Calculated properties

RPBE//r²SCAN+rVV10 predicts that MoCl5 adsorbed on NH-covered TiN(111) with one group on every site that the next nitrogen layer would occupy (0.93 nm² supercell) (remark: not checked against measurements; crowded by its periodic images; the adsorbed molecule is an ion) has a molecular adsorption energy (negative if bound) of -0.94 eV.
r²SCAN+rVV10 gives monoclinic (P21/c) ZrO2 with Si on 6.25% of the cation sites (clamped to the polar phase's (111) plane at +1% biaxial strain, in its own lowest orientation, one quasi-random Zr30Si2O64 cell) (remark: the monoclinic phase is strongly distorted) an effective coordination number of Si of 4.0, a mean bond length of Si of 1.665 Å, an effective coordination number of Zr of 6.0, a mean bond length of Zr of 2.126 Å, an effective coordination number of O of 2.8 and a mean bond length of O of 2.071 Å.
HSE06 predicts that ZrO2:(Sc,F) in the polar Pca2₁ phase, 12.5% cation-site Sc and 6.25% anion-site F (unstressed, disorder represented by a single Zr28Sc4O60F4 quasirandom cell) (remark: not checked against measurements) has a calculated band gap (counting any defect levels) of 5.62 eV.
r2SCAN gives the C_{Si}-P_{Si} associate in β-Si3N4 (charge +1, atom: P with 4 N at 1.55 to 1.69 Å, part of the defect) a Bader charge of P (ground state) of 3.45 e.
rev-vdW-DF2 predicts that the reaction MoCp(CO)3* → Mo(CO)3* + (Cp)* on Mo(110) (remark: this method puts whole depositions too far uphill) has a reaction energy (each species adsorbed separately) of 0.39 eV.
ωB97M-V//r²SCAN+rVV10 predicts that the reaction C6H6O3P* + H* → C6H6 + HO3P* at a full inhibitor layer of phenylphosphonic acid (bound by PhPO3H2 + OH* → PC6H6O3* + H2O; 3.6 per nm²) on amorphous Al2O3 with 7.2 OH/nm² (1.11 nm² supercell) (remark: r2SCAN+rVV10 missed its lab check on layers' densities and losses; one patch of a glass that a learned potential made; the slab has a lower form) has a reaction energy (to the adsorbed products) of -0.35 eV, a reaction energy (to the separated products) of 0.25 eV and a desorption energy of the gaseous product of 0.60 eV.
r2SCAN predicts that the N_{O}-V_{O} associate in InGaZnO4 (space group P2/m, no. 10) (no cation disorder, O site with first shell of 2 Ga + 2 Zn at mean distance 1.99 Å and O site with first shell of 2 Ga + 2 Zn at mean distance 2.03 Å, net spin moment 1 μB in charge state 0 and 0 μB in charge state -1) (remark: one charge is never the lowest (negative U); one charge would lose its carrier to a band; such energies were too low in their lab check) has a vertical photoionization energy (electron release from charge -1) of 0.87 eV and a vertical emission energy if radiative (hole capture at charge -1) of 0.92 eV.
ωB97M-V/SMD//B3LYP-D4 gives the third transition state in the aqueous cleavage of the Si-Si bond of SiH2(OH)-Si(SiH3)3 (a cluster model of silicon) by HF2⁻ (3 further explicit waters, etchant at 1 mol/L, associative path; at this point: H transfer) an intrinsic atomic orbital charge on the central Si of 1.43 e and an intrinsic atomic orbital charge on the leaving Si of -0.35 e.
optB88-vdW//rev-vdW-DF2 predicts that Mo(NH)(CO) adsorbed on Mo/N-terminated β-Mo2N(001) (remark: the same calculation in rev-vdW-DF2 missed its lab check) has a formation energy (against Mo(s), CH4(g), H2O(g), NH3(g) and H2(g)) of 1.18 eV.
ωB97X-D3(BJ) gives gaseous SnMe3(OSiMe3)⁺ (doublet, cation of: trimethyl(trimethylsiloxo)tin) a Hirshfeld charge on the Sn atom of 0.65 e, a least positive Hirshfeld charge on one methyl ligand of -0.06 e, a most positive Hirshfeld charge on one methyl ligand of -0.03 e, a Hirshfeld charge on the trimethylsiloxo ligand of 0.50 e, a Hirshfeld spin population on the Sn atom of 0.00 and a Hirshfeld spin population on each methyl ligand of 0.
HSE06-D3(BJ)//r²SCAN+rVV10 predicts that the reaction O-SiH(NMe2)2* + H → O-Si(NMe2)2* + H2 (hydrogen abstraction by a radical; following O-H* + SiH(NMe2)3 → O-SiH(NMe2)2* + HNMe2; the grafted Si is bonded to one O of the surface) on SiO2(101) surface (α-cristobalite) bearing 4.9 OH/nm² as single silanols (1.63 nm² surface cell) (remark: not checked against measurements) has an activation barrier (from the adsorbed state) of 0.02 eV, a transition-state energy (relative to the separated reactants) of 0.08 eV, a reverse barrier (from the adsorbed products) of 0.53 eV and an overall barrier (largest rise from any state to a later one, desorption included) of 0.08 eV.
r²SCAN+rVV10 gives WF6 on p(2×2)-O/Ru(0001), 0.25 ML O in hcp hollows (molecular adsorption, coverage 0.99 nm⁻²) (remark: partly dissociated, with a bond stretched by over 18%; a bond of the surface opens) a shortest bond from adsorbate F to surface Ru of 2.03 Å, a shortest bond from adsorbate W to surface O of 1.79 Å and a largest change in W-F bond length on adsorption of 0.350 Å.
DD-RSH-CAM predicts that the point defect Si_{Se} in GeAsSe (space group Pnna, no. 52) has a distance from the Si atom to its nearest neighbour, Ge (charge +2) of 2.33 Å, a displacement of the Si atom from the lattice site (charge +2) of 1.09 Å, a distance from the Si atom to its nearest neighbour, Ge (charge 0) of 2.36 Å, a displacement of the Si atom from the lattice site (charge 0) of 0.76 Å, a distance from the Si atom to its nearest neighbour, Ge (charge -2) of 2.40 Å and a displacement of the Si atom from the lattice site (charge -2) of 0.37 Å.
r²SCAN+rVV10 gives Ga-doped wurtzite Al0.67Sc0.33N with Ga on 8.33% of cation sites ((0001) layer biaxially strained by -1%, one Al28Sc16Ga4N48 quasirandom cell, no configurational averaging) a volume per cation site of 23.01 Å³, a c/a ratio of 1.572, a mean internal parameter u of 0.3884 and a mean in-plane stress (positive if tensile) of -3.1 GPa.
r²SCAN+rVV10 predicts that adsorbed AsH3 on clean Pnma NiSi(010), with b the shortest cell edge (molecular adsorption, coverage 0.89 nm⁻²) (remark: the thin slab distorts; the surface is metastable, as it has a lower form; at best metastable, as a reacted form is lower in r2SCAN+rVV10) has a deformation energy of the surface of 0.10 eV, a deformation energy of the adsorbate of 0.05 eV, an interaction energy of the deformed adsorbate and surface of -1.14 eV, a nonlocal dispersion term of the adsorption energy of -0.22 eV, a zero-point energy change on adsorption of 0.06 eV and a highest harmonic wavenumber of the adsorbate of 2218 cm-1.
r2SCAN gives ordered S-for-N substitution (1 per 8 N sites) in AlN (space group P6_3mc, no. 186) (wurtzite-type, uncharged Al8N7S cell in space group P3m1, [0001] tensile loading with all other stresses relaxed to zero) (remark: run without spin, though a magnetic state lies lower at the highest stress) a transverse strain (along [2-1-10], at 1% tensile strain) of -0.2 %, a transverse strain (along [2-1-10], at 2.5% tensile strain) of -0.5 %, a transverse strain (along [2-1-10], at 5% tensile strain) of -0.8 %, a transverse strain (along [2-1-10], at 7.5% tensile strain) of -1.1 %, a transverse strain (along [2-1-10], at 10% tensile strain) of -1.3 % and a transverse strain (along [2-1-10], at 11.8% tensile strain) of -1.4 %.
ωB97X-D3(BJ) gives gaseous ZrEt4 (name: tetraethylzirconium) a Zr-C distance (center to ligand) of 2.223 Å, a smallest C-Zr-C angle of 107 degrees and a largest C-Zr-C angle of 112 degrees.
transition-state theory on HSE06-D3(BJ)//r²SCAN+rVV10 predicts that the reaction PH3(g) → PH2* + H* (dissociative adsorption) at the two atoms of one dimer (bare Si and bare Si) on clean Si(001)-(2×1) with one As atom in the nearest equivalent top-layer site not bonded to the reaction site (2.36 nm² surface cell) (remark: r2SCAN+rVV10 missed its lab check on barriers; the adsorbed state is at another site) has a log10 of the rate constant of crossing the barrier in s⁻¹ (from the adsorbed state, 400 °C) of 6.9, a log10 of the rate constant of crossing the barrier in s⁻¹ (from the adsorbed state, 600 °C) of 8.2, a log10 of the rate constant of crossing the barrier in s⁻¹ (from the adsorbed state, 800 °C) of 9.0 and a log10 of the rate constant of crossing the barrier in s⁻¹ (from the adsorbed state, 1000 °C) of 9.5.
LAK on r²SCAN geometries predicts that 3C-SiC (F-43m) at a substitutional Te doping level of 4.5×10²⁰/cm³ (0.926% of Si sites) (periodic charge-neutral doping, pristine r2SCAN lattice constants, SOC not included) (remark: not checked against measurements) has a Fermi level above the conduction band edge (undoped host with as many electrons in rigid bands) of 0.455 eV and a density of states at the Fermi level (undoped host with as many electrons in rigid bands) of 3.2e+21 per eV per cm³.
CCSD(T)//ωB97X-D3(BJ) predicts that the gas-phase dissociation MoMe(CO)2 → MoMe(CO) + CO (remark: not checked against measurements; some of this molecule's thresholds have a large triples correction) has a bond dissociation energy at 0 K of 1.66 eV.
LDA + Landauer transport gives Mo at the Σ11 (113)[1-10] symmetric tilt grain boundary in fcc Cu (substituting for Cu, 4.72 solute atoms per nm²) (remark: the same calculation in r2SCAN missed its lab check on pure metals' clean boundaries; what a magnetic solute adds depends strongly on the functional; the functionals differ on the solute's moment; may not be converged; its magnetic state is unsure) a specific resistance of one spin channel alone (spin up) of 2.25 fΩ m² and a specific resistance of one spin channel alone (spin down) of 2.25 fΩ m².
ωB97M-V without VV10//ωB97X-D3(BJ) predicts that gaseous HfF4(thf) (name: tetrafluoro(tetrahydrofuran)hafnium) has a dipole moment of 6.88 D.
rev-vdW-DF2 predicts that intralayer C interstitial in free-standing monolayer 1T-PtSe2 (remark: the same atoms are lower as another defect; such values missed their lab check) has a transition level above valence band (+1/0) of 0.21 eV, a transition level below conduction band (+1/0) of 1.09 eV, a transition level relative to the vacuum level (+1/0) of -5.65 eV, a transition level above valence band (0/-1) of 1.25 eV, a transition level below conduction band (0/-1) of 0.05 eV and a transition level relative to the vacuum level (0/-1) of -4.61 eV.
ωB97M-V//ωB97X-D3(BJ) gives the gas-phase dissociation TiCl3(NHtBu)⁻ → TiCl2(NHtBu)⁻ + Cl (remark: not checked against measurements) a dissociation energy at 0 K of 4.98 eV.
RPBE//rev-vdW-DF2 gives the reaction Ti(C6H6)2* → Ti(cyclo[CCHCHCHCHCH])(C6H6)* + H* on Si-terminated C54-TiSi2(111) an energy of the transition state relative to the gas-phase reactant of 0.99 eV.
ωB97M-V//PBE0-D3(BJ) gives the gas-phase reaction RuCp(allyl)(CO) + H2 → Ru(allyl)H(CO) + CpH (remark: not checked against measurements; the saddle lies below the separated products; oxidative addition wasn't searched) an activation enthalpy at 298 K (one step, from separated reactants) of 206.0 kJ/mol, a Gibbs energy of activation at 298 K and 1 bar (one step, from separated reactants) of 238 kJ/mol, a Gibbs energy of activation at 500 K and 1 bar (one step, from separated reactants) of 260 kJ/mol and a Gibbs energy of activation at 700 K and 1 bar (one step, from separated reactants) of 283 kJ/mol.
HSE06 on r²SCAN geometries predicts that an O atom (neighbours Ga at 1.82 Å (which has 4 O), Zn at 1.85 Å (4 O), In at 2.22 Å (4 O); 3.37 Å from the defect) at an O vacancy (charge 0; the missing O was bonded to 3 In and 1 Ga; nearest metals Ga at 1.5 Å, In at 1.8 Å, In at 2.3 Å, In at 2.8 Å and In at 3.8 Å) in amorphous In-Ga-Zn oxide (In:Ga:Zn = 4:1:1) (remark: such values missed their lab check; a learned potential made the glass) has a quadrupole coupling C_Q of ¹⁷O of 5.94 MHz and a field-gradient asymmetry η of 0.30.
r²SCAN-D4/SMD//B3LYP-D4 gives aqueous-phase Si–N bond breaking by HF in silicon nitride modeled by the Si(NHSiH3)(NH2)2-NH2 cluster (3 additional explicit waters, etchant concentration 1 mol/L, associative mechanism, alternative to the lowest-energy path located) (remark: this method missed its lab check; ωB97M-V's Si-N barriers are far below those from measured etch rates) a Gibbs energy barrier at 25 °C (largest rise from the reactants or any minimum reached first) of 22.4 kJ/mol.
RPBE//rev-vdW-DF2 gives HCOOH* → CHOH* + O* on Rh(111) precovered with 6.0 Cl/nm² (surface cell area 1.01 nm²) (remark: not checked against measurements) a reaction energy (each species adsorbed separately) of 0.96 eV.
rev-vdW-DF2//r²SCAN+rVV10 predicts that the reaction H* + H* → H2(g) (recombinative desorption) at the two atoms of one dimer (Ge-H and Ge-H) on H-terminated Si0.5Ge0.5(001)-(2×1), pseudomorphically strained to Si (−2.0%) (2.36 nm² surface cell) (remark: not checked against measurements; one random arrangement of the alloy; other bonds change too; the surface rearranged as it relaxed) has a reaction energy (to the separated products) of 1.01 eV, a reaction energy (to the adsorbed products, before desorption) of 0.95 eV and a desorption energy of the gaseous product of 0.05 eV.
r2SCAN gives the N-terminated rock-salt TiN(111)/fcc Rh(111) interface (bottom-to-top order, 7:9 surface-cell match, maximum strain 0.9%, 19° twist between close-packed rows of successive crystals) (remark: an idealized interface) a net Bader charge per area of the lower TiN of -3.1 e/nm² and a net Bader charge per area of the upper Rh of 3.1 e/nm².
ωB97M-V//ωB97X-D3(BJ) predicts that the gas-phase ion-pair formation e⁻ + EtCp → C7H8⁺ (SMILES CCC1=CC=C[C]1) + H⁻ + e⁻ (parent molecule: ethylcyclopentadienyl radical) (remark: not checked against measurements; a ground state's spin is unsure) has a thermochemical threshold energy at 0 K of 12.18 eV.